DFT results

## orthorhombic Pa3C (#71)
r2SCAN, with independent particles results
film k at 248 nm: 2.74
index of refraction of the film at 248 nm: 1.61

## triclinic Rb3ReO5 (#2)
r2SCAN meta-GGA results
static dielectric constant: 6.9

## tetragonal Zn4PtO5 (#131)
r2SCAN meta-GGA results
shear modulus G: 36 GPa
Young's modulus: 101 GPa

## (211)-oriented cubic In8AsO8 surface (#225)
DFT (PBEsol) results
surface energy: 0.44 J/m2

## monoclinic CsAsP2O7 (#5)
r2SCAN meta-GGA results
bulk modulus B: 31 GPa

## SrTa2Nb2O6 (P4/mmm)
r2SCAN, from the Fermi surface results
average unscreened plasma frequency: 3.30 eV

## monoclinic Ag2ZnO2 (#14)
r2SCAN meta-GGA results
lattice thermal conductivity κ_a at 300 K from r2SCAN BTE calculations: 1.71 W/(m·K)
r2SCAN lattice thermal conductivity κ_L in the b direction at 300 K from the phonon Boltzmann equation: 2.15 W/(m·K)
lattice thermal conductivity κ_L in the c direction at 300 K from the phonon BTE with the r2SCAN functional: 2.48 W/(m·K)
κ-weighted median phonon MFP (r2SCAN, BTE, 300 K): 13.0 nm
isotopically pure average lattice thermal conductivity at 300 K (r2SCAN, BTE): 2.25 W/(m·K)
proportion of heat-carrying phonon scattering due to four-phonon interactions in an r2SCAN BTE calculation at 300 K: 14.0 %

## (0001)-oriented rhombohedral Sc3In3Te4I4 surface (#160)
r2SCAN+rVV10 results
remark: may be polar
surface energy: 0.25 J/m2

## rhombohedral Zr6CCl12 (#148)
r2SCAN meta-GGA results
E_f: -1.96 eV per atom

## rhombohedral ScTi2W2MoC6 (#160)
r2SCAN meta-GGA results
bulk modulus B: 304 GPa

## orthorhombic Al2CO (#33)
r2SCAN meta-GGA results
volume: 11.1 A^3/atom

## rhombohedral LaCo4Sn3Sb9 (#146), temperature: 300
r2SCAN+rVV10 results
highest principal lattice thermal conductivity (LTC) at 300 K from an r2SCAN phonon BTE calculation: 4.13 W/(m·K)
isotopically pure average lattice thermal conductivity at 300 K (r2SCAN, BTE): 4.04 W/(m·K)
proportion of heat-carrying phonon scattering due to four-phonon interactions in an r2SCAN BTE calculation at 300 K: 9.4 %
κ-weighted median phonon MFP (r2SCAN, BTE, 300 K): 52.1 nm
lattice thermal conductivity κ_a at 300 K from r2SCAN BTE calculations: 3.94 W/(m·K)
r2SCAN lattice thermal conductivity κ_L in the b direction at 300 K from the phonon Boltzmann equation: 3.94 W/(m·K)